According to r²SCAN, Li3ScSe3 (R-3) has a VB1–VB2 splitting of 0.24 eV.

At the r²SCAN level, BaLiBO₃ (P2₁/c, #14) shows a VB1–VB2 splitting of 0.00 eV.

At the r2SCAN+rVV10 level, potassium lead chloride (KPb₂Cl₅) (P2₁/c, #14) shows a VB1–VB2 splitting of 0.05 eV.

According to r2SCAN+rVV10, Ba₂SeBr₂ (R3̄m, #166) has a VB1–VB2 splitting of 0.00 eV.

According to r2SCAN+rVV10, CuCsPS₃ (P2₁/c, #14) has a VB1–VB2 splitting of 0.00 eV.

At the r2SCAN+rVV10 level, C₁₂H₁₆NiS₈ (P1, #1) shows a VB1–VB2 splitting of 0.68 eV.

At the r2SCAN+rVV10 level, AuYSrSe₃ (P2₁/m, #11) shows a VB1–VB2 splitting of 0.55 eV.

At the r2SCAN+U level, NiPbLi₄O₆ (C2, #5) shows a VB1–VB2 splitting of 0.04 eV.

At the r2SCAN+rVV10 level, C₁₂H₁₂BiBr₃N₂ (P1̄, #2) shows a VB1–VB2 splitting of 0.08 eV.

At the r2SCAN+rVV10 level, RbTl2SeF (P21/m) shows a VB1–VB2 splitting of 0.39 eV.

According to r2SCAN+rVV10, C₆H₂₄I₂N₄O₂ (P2₁/c, #14) has a VB1–VB2 splitting of 0.00 eV.

At the r²SCAN level, AcBaBS₄ (P2₁/m, #11) shows a VB1–VB2 splitting of 0.09 eV.

At the r2SCAN+rVV10 level, K3NbTe4 (I-43m) shows a VB1–VB2 splitting of 0.00 eV.

According to r²SCAN, CuS₃Br (Pmna, #53) has a VB1–VB2 splitting of 0.00 eV.

According to r²SCAN, Ni₂BaS₃ (P4₁2₁2, #92) has a VB1–VB2 splitting of 0.00 eV.

At the r²SCAN level, SnRhTi (Cm, #8) shows a VB1–VB2 splitting of 0.38 eV.

At the r²SCAN level, SrNa₄Si₃O₉ (R32, #155) shows a VB1–VB2 splitting of 0.01 eV.

According to r2SCAN+rVV10, orthorhombic tungsten hexafluoride has a VB1–VB2 splitting of 0.00 eV.

According to r2SCAN+rVV10, Ag₂BaSiTeSe₃ (Cm, #8) has a VB1–VB2 splitting of 1.31 eV.

At the r²SCAN level, NbInBaO₅ (C2/c, #15) shows a VB1–VB2 splitting of 0.18 eV.

At the r²SCAN level, Sr5Ti2N6 (P-1) shows a VB1–VB2 splitting of 0.08 eV.

At the r2SCAN+rVV10 level, C4H12Cl4S2Sn (P21/c) shows a VB1–VB2 splitting of 0.11 eV.

According to r²SCAN, Na₂SrMgP₂O₈ (C2/c, #15) has a VB1–VB2 splitting of 0.00 eV.

At the r2SCAN+rVV10 level, Li₂NaI₂Br (Cmc2₁, #36) shows a VB1–VB2 splitting of 0.01 eV.